First-principles data

With r2SCAN meta-GGA, we obtain for the tantalum tungsten nitride Ta$_2$WN$_3$ (No. 189) a calculated density of 14.52 g/cm³, a decomposition energy (negative if stable) of 76 meV atom⁻¹, a crystal binding energy relative to isolated atoms of 7.37 eV per atom and a DOS(E$_F$) of 0.46 per eV per atom.